Simulation summary

a-In–Ga–Zn–O with cation ratio In:Ga:Zn = 2:3:1, metal atom (of those within 4 Å) whose 1s level changes most at an O vacancy (charge +2) | r²SCAN ΔSCF (remark: not checked against measurements; a learned potential made the glass; without the cell's charged background, about 0.2 eV higher per unit of positive charge; some sites include a lasting rearrangement of the glass) | average Ga 2p binding energy shift for 18 sites occupied by Ga, with respect to the Ga average in the defect-free film: 0.37 eV | minimum Ga 2p core-level binding-energy shift over 18 Ga sites (relative to the Ga mean in the defect-free film): -0.41 eV | highest Ga 2p core-level shift among 18 Ga sites, relative to the mean Ga 2p binding energy of the defect-free film: 1.05 eV | average In 3d binding energy shift for 14 sites occupied by In, with respect to the In average in the defect-free film: 0.50 eV | minimum In 3d core-level binding-energy shift over 14 In sites (relative to the In mean in the defect-free film): -0.25 eV | highest In 3d core-level shift among 14 In sites, relative to the mean In 3d binding energy of the defect-free film: 1.05 eV
I transfer from adsorbed SiF2I2 to the Ni/Si-terminated NiSi(010) surface (unit cell with b < a < c) to give SiF2I* and I* | harmonic transition-state theory on RPBE//rev-vdW-DF2 (remark: the reactant is unbound in this method, so this means little) | log10 of the rate constant of the forward reaction in s⁻¹ at 200 °C: 10.4 | log10 of the rate constant of the forward reaction in s⁻¹ at 300 °C: 10.7 | log10 of the rate constant of the forward reaction in s⁻¹ at 400 °C: 11.0
amorphous SiOCN with 11% H (modelled as Si40O40N18C10H14), reaction Si-O + HCl → Si-Cl + H-O of one molecule with one Si-O bond, at one 1.62 Å bond picked for a low transition state, with the attacked Si bonded to 3 O and 1 N, and the leaving O to 2 Si at an angle of 111° to the bond, with the molecule beside it, before it reacts | r²SCAN+rVV10 (remark: the glass is a bond-switching model) | distance between the attacked Si and the leaving O: 1.61 Å | Si···Cl separation of the attacked centre and the guest molecule's Cl: 3.44 Å | Cl–H distance (Cl from the molecule, H the transferred atom): 1.39 Å | leaving O–transferred H separation: 4.35 Å
amorphous indium-gallium oxide (1:5 In:Ga), O atom (bonded to 1 In and 2 Ga; 3.22 Å from the defect) at an O vacancy (charge +2; the missing O was bonded to 3 Ga; nearest metals Ga at 1.8 Å, Ga at 2.3 Å, Ga at 2.4 Å, Ga at 2.5 Å and In at 3.5 Å) | r2SCAN (remark: not checked against measurements; a learned potential made the glass; without the cell's charged background, about 0.2 eV higher per unit of positive charge; with the core hole its sign may differ) | O 1s BE shift (initial state only) vs. mean O BE of the defect-free film: 0.43 eV | initial-state ΔBE(O 1s) vs. the same atom without the defect: 0.22 eV
Si(111) covered by 1 ML F (one per top Si atom), etch step (*Si)SiF3 + Br(g) → *Si• + SiBrF3(g) (Br• breaking the last Si-Si back bond; once the site has reacted with 2 F2), cell area 1.15 nm² | r²SCAN+rVV10 (remark: an adsorbed atom starts beneath the surface) | r(Si-Br) at the TS, bond formed: 2.87 Å | Si···Si separation in the transition state, a bond that is broken: 2.41 Å | lower bound on the magnitude of the transition-state imaginary frequency: 161 1/cm
P42/nmc tetragonal ZrO2, Ga on 6.25% of cation sites, compensating O vacancies on 1.56% of O sites, in-plane cell vectors of the polar phase's (001) plane scaled by -3% biaxial strain, own orientation of lowest energy, one special quasi-random Zr30Ga2O63 cell | PBEsol (remark: the same calculation in r2SCAN+rVV10 missed its lab check) | total energy relative to the ferroelectric orthorhombic (Pca2_1) film: -38.6 meV per formula unit
α-aluminum(III) oxide (space group R-3c), Y on the Al site neighboring an O vacancy defect, charge +1, spin 1/2, about C1 symmetry, nucleus: Y with 9 O at 2.07 to 3.04 Å, part of the defect, 3.06 Å from the atom with the most spin | PBEsol on HSE06 geometries (remark: the isotropic part lacks core polarization) | isotropic HFCC of ⁸⁹Y: -133 MHz | ⁸⁹Y dipolar hyperfine coupling constant T (A∥ = A_iso + 2T): -12.3 MHz
α-cristobalite SiO2(101) surface with 4.9 single silanol groups per nm², band of the bend of OH bonded to Si (mixed with the Si-O stretch of OH bonded to Si; motion of the slab's own bonds; the higher in wavenumber of 2 such; one mode per cell) at the reacting site before the step O-HfCl3* + O → O-HfOCl2* + Cl (earlier: HfCl4 binds at O-H and loses Cl as HCl), simulation cell of 1.6 nm² | PBEsol (remark: not checked against measurements) | I_IR per cell (E ⊥ surface): 2.1 km/mol
first transition state in the aqueous cleavage of the Si-Si bond of Si(OH)F-Si on an edge of a ten-atom cage cut from silicon and capped with H, as on a (100) face (a cluster model of silicon) by NH2O⁻, 3 further explicit waters, etchant at 1 mol/L, associative path; at this point: Si-O forms and H transfer | ωB97M-V/SMD//B3LYP-D4 | Wiberg bond order between the central Si and the leaving Si: 0.87 | q_IAO(central Si): 1.16 e | leaving Si atom charge (IAO): -0.03 e | Si-O Wiberg bond order (forming bond): 0.38
single Sn adatom at a type-A step edge (square microfacet) of Ag(111) | PBEsol (remark: the same calculation in r2SCAN+rVV10 missed its lab check on barriers) | energy barrier for adatom hops across the upper terrace: 0.063 eV | E_d for hopping along the lower side of the step edge: 0.328 eV | step-down diffusion barrier via the hopping mechanism, relative to the upper-edge site: 0.524 eV | step-edge (Ehrlich–Schwoebel) barrier for interlayer hopping, descent saddle minus terrace saddle: 0.446 eV | energy barrier for an adatom at the upper step edge to descend by exchange with a step-edge atom: 0.058 eV | Ehrlich–Schwoebel barrier for exchange (step-descent saddle energy minus terrace saddle energy): -0.019 eV
reactant complex of the gas-phase protolysis Pt(CH3O)(CH3)2Cp + CH3OH → Pt(CH3O)2(CH3)Cp + CH4, multiplicity: singlet | ωB97X-D3(BJ) | hydrogen–carbon distance for the bond that the reaction forms: 3.12 Å | MBO(H–C) for the bond formed during the reaction: 0.00
MgZnO2 (Pmc21) with 6.25% of the Zn sites occupied by Ce (1.3×10²¹ cm⁻³), ordered alloy supercell, periodic charge-neutral doping, pristine r2SCAN lattice constants, SOC not included | LAK on r²SCAN geometries (remark: not checked against measurements) | E_F − E_C (rigid-band approximation, undoped host at the same electron concentration): 1.084 eV | DOS(E_F) of the pristine host under equivalent rigid-band electron doping: 2.3e+21 per eV per cm³
the reaction Mo(C6H6)2(NH3)* → Mo(C6H6)2* + NH3* on Mo/N-terminated β-Mo2N(001) | harmonic transition-state theory on optB88-vdW//rev-vdW-DF2 (remark: the same calculation in rev-vdW-DF2 missed its lab check on barriers; an adsorbate's ring lies on the surface, and has nearly left its metal; no saddle, as the path falls straight to the products) | log10 of the rate constant of the forward reaction in s⁻¹ at 200 °C: -9.0 | log10 of the rate constant of the forward reaction in s⁻¹ at 300 °C: -4.7 | log10 of the rate constant of the forward reaction in s⁻¹ at 400 °C: -1.7
gas-phase ion-pair formation e⁻ + MoO2(NH2)(iPr-amd) → MoO2(iPr-amd)⁺ + NH2⁻ + e⁻, iPr-amd: N,N'-diisopropylacetamidinato | B2GP-PLYP-D3(BJ)//ωB97X-D3(BJ) (remark: not checked against measurements) | 0 K thermochemical limit for the reaction: 9.11 eV
SiH2CH3 adsorbate on CoSi2(111) (Si termination) precovered with diisopropyl-diazabutadiene at 0.7 nm⁻², 1.49 nm² cell, iPr-dad: 1,4-diisopropyl-1,4-diazabutadiene | optB88-vdW//rev-vdW-DF2 (remark: the same calculation in rev-vdW-DF2 missed its lab check on clean surfaces) | formation energy relative to CH4(g), SiH4(g) and H2(g): -0.66 eV
ZB indium monophosphide, In vacancy defect neighboring an interstitial H atom, charge -1, spin 1/2, about Cs symmetry, nucleus: P with 4 In at 2.56 to 2.57 Å, 4.06 Å from the atom with the most spin, mean of 2 alike | r²SCAN on HSE06 geometries (remark: the isotropic part lacks core polarization) | ³¹P Fermi contact hyperfine constant: 39.6 MHz | anisotropic part of the ³¹P hyperfine tensor, (A∥ − a_iso)/2: 16.9 MHz
amorphous gallium-zinc oxide (5:1 Ga:Zn), O atom (neighbours Ga at 1.83 Å (which has 4 O), Ga at 1.93 Å (5 O), Ga at 1.94 Å (5 O)), pristine, quenched model 8 | r²SCAN ΔSCF (remark: not checked against measurements; a learned potential made the glass) | O 1s chemical shift in binding energy, referenced to the average of all O sites in the defect-free film: -0.31 eV
gaseous Cr(CO)5(N2)⁺, doublet, cation of: pentacarbonyl(dinitrogen)chromium | ωB97X-D3(BJ) | Hirshfeld spin pop. per CO ligand (max): 0.05 | Hirshfeld spin population on the dinitrogen ligand: 0.03
CCCC(C)O* → CCCCC* + O* on Al/Cu-terminated θ-CuAl2(101) | harmonic transition-state theory on RPBE//rev-vdW-DF2 (remark: the surface itself rearranges) | log10 of the rate constant of the forward reaction in s⁻¹ at 200 °C: 3.7 | log10 of the rate constant of the forward reaction in s⁻¹ at 300 °C: 5.4 | log10 of the rate constant of the forward reaction in s⁻¹ at 400 °C: 6.6 | log10 of the site-normalized backward rate constant in s⁻¹ at unit coverages, 300 °C: -3.6
reaction Ti(NH3)Cp2* → Ti(NH2)Cp2* + H* on N/Ti-terminated TiN(100) | optB88-vdW//rev-vdW-DF2 (remark: this method puts whole depositions too far uphill) | surface reaction energy ΔE, each adsorbate in its own cell: -0.80 eV
formation of neutral [Au(C2O4)(OH)(H2O)] and H⁺ from the [Au(C2O4)(H2O)2]⁺ cation in water, ligand, in any protonation state: oxalate | ωB97M-V/SMD//B3LYP-D4 with 12 explicit outer waters plus a DLPNO-CCSD(T) correction found without them (remark: the same calculation in ωB97M-V/SMD missed its lab check; the method's mean absolute error on like measurements is 1.9 log units) | pKa value at 25 °C: -1.1
clean Si(001)-2×1 terminated by a monolayer of As, reaction S (adatom) + As (top layer) → S (top layer) + As (adatom) (incorporation of an adatom), surface supercell of 2.36 nm² | HSE06-D3(BJ)//r²SCAN+rVV10 (remark: not checked against measurements; includes a rearrangement of the surface) | ΔE of incorporation (negative = energetically favorable): 0.66 eV
cubic Sc2O3 (space group Ia-3), Ce on Sc's site, on the 8a site with 6 O neighbours at a mean 2.12 Å | DD-RSH-CAM (remark: not checked against measurements) | highest stable charge q: 1 e | minimum stable charge state: 0.00 e
clean InAs(001) with the β2(2×4) reconstruction, reaction SiH4(g) → SiH3* + H* (dissociative adsorption) at the two atoms of one dimer (bare As and bare As), upper dimer, 2.96 nm² supercell | transition-state theory on HSE06-D3(BJ)//r²SCAN+rVV10 (remark: r2SCAN+rVV10 missed its lab check on barriers) | log10 of the reaction rate per free site in s⁻¹ from the gas at 1 Torr and 400 °C: -6.8 | log10 of the reaction rate per free site in s⁻¹ from the gas at 1 Torr and 550 °C: -4.9 | log10 of the reaction rate per free site in s⁻¹ from the gas at 1 Torr and 700 °C: -3.5 | log10 of the rate coefficient in s⁻¹ for crossing the barrier out of the adsorbed state at 400 °C: -0.9 | log10 of the rate coefficient in s⁻¹ for crossing the barrier out of the adsorbed state at 550 °C: 1.5 | log10 of the rate coefficient in s⁻¹ for crossing the barrier out of the adsorbed state at 700 °C: 3.2
gas-phase reaction MoOF4 + (CH3)3CNH2 → MoO((CH3)3CNH)F3 + HF | PW6B95-D3(BJ)//ωB97X-D3(BJ) (remark: the same calculation in ωB97M-V missed its lab check on transition metals' reaction enthalpies) | enthalpy change of the reaction at 298 K: 1.6 kJ/mol
near-interface V_Ge at SiO2/relaxed Si0.25Ge0.75(001), 6.1 Å into Si0.25Ge0.75 from interface no. 2, site having 3 Ge and 1 Si atoms as bonding partners | HSE06 (remark: one site in one model; this method missed its lab check) | isotropic hyperfine coupling constant A_iso of the 73Ge nucleus with the most spin density, charge state -1: -139.6 MHz
ZrN (space group Fm-3m), Fe migration by the vacancy mechanism, on N's site, paired with a vacancy of N | r2SCAN (remark: this method missed its lab check) | diffusion activation energy at constant vacancy concentration: 2.79 eV
rutile TiO2 with 2 Ti replaced by Zn and 4 by Sb in a supercell of 12 formula units, lowest arrangement found, stress-free, space group Cmmm, the ideal rutile cell's axes a ≤ b, single domain at 0 K and fixed strain | LDA (remark: the same calculation in r2SCAN+rVV10 missed its lab check; undoped rutile TiO2 comes out much too soft) | ε_r along c between E = −1 and +1 MV/cm: 36.9 | P_c(E_c = 1 MV/cm) − P_c(0) for a field along c: 3.18 μC/cm2 | dielectric energy density at an applied field of 1 MV/cm in the c direction: 1.59 J/cm³
amorphous gallium-zinc oxide (1:5 Ga:Zn), O atom (neighbours Zn at 1.90 Å (which has 4 O), Zn at 1.96 Å (4 O), Zn at 1.97 Å (4 O), Zn at 2.03 Å (4 O)), non-defective cell, melt-quench realization 4, spectrum broadened by 1 eV, photon energies calibrated using the experimental ZnO peak | r²SCAN with half a core hole (remark: not checked against measurements; a learned potential made the glass) | absolute height of the 1st of 3 peaks in the oxygen K-edge absorption spectrum: 0.83 Mb | O K-edge XAS intensity at the top of peak 2 of 3 (as a cross section): 1.02 Mb | oxygen K-edge X-ray absorption cross section at peak 3 of 3: 1.00 Mb
amorphous InGaZnO4 of low density (5.53 g/cm³), O atom (of a hydroxyl; neighbours Ga at 1.91 Å (which has 4 O), In at 2.08 Å (5 O); H at 0.989 Å; 0.99 Å from the defect) at interstitial H (charge +1; as a hydroxyl; nearest metals Ga at 2.4 Å, Ga at 2.5 Å, In at 2.7 Å, Ga at 2.8 Å and In at 3.5 Å), 1 eV broadening, energy scale calibrated to ZnO's measured peak | r²SCAN with half a core hole (remark: such values missed their lab check; a learned potential made the glass) | O K-edge XANES onset energy at σ = 0.25 Mb: 533.18 eV | O K-edge absorption centroid position in the 528–548 eV window: 540.34 eV | X-ray absorption peak energy E_p (O K edge, 1st of 3 peaks): 536.4 eV | photon energy of O K-edge absorption peak 2 of 3: 541.1 eV | oxygen K-edge NEXAFS peak position (3rd peak out of 3): 546.5 eV
a-In–Ga–Zn–O with cation ratio In:Ga:Zn = 1:3:6, Ga atom (bonded to 4 O; 3.35 Å from the defect) at an O vacancy (charge 0; the missing O was bonded to 2 Ga and 1 Zn; nearest metals Ga at 1.5 Å, Ga at 1.6 Å, Zn at 2.4 Å, Ga at 3.3 Å and Zn at 3.5 Å) | HSE06 on r²SCAN geometries (remark: such values missed their lab check; a learned potential made the glass) | ⁷¹Ga quadrupolar coupling constant C_Q: 11.6 MHz
rutile tin(IV) oxide, Fe on the Sn site, M_tot = 4 μ_B at q = 0, M_tot = 5 μ_B at q = -1 | HISS | mass-weighted atomic displacement between the relaxed 0 and -1 charge states: 1.65 amu^½ Å | ΔR_max between charge states 0 and -1: 0.13 Å